Simulation summary

Ag3CuPd3O8 (C2/m) was studied in r2SCAN+U, where its Bader volume averaged over Ag sites equals 22.4 Å3, its Bader volume averaged over Cu sites equals 9.2 Å3, its Bader volume averaged over Pd sites equals 11.5 Å3 and its Bader volume averaged over O sites equals 11.8 Å3.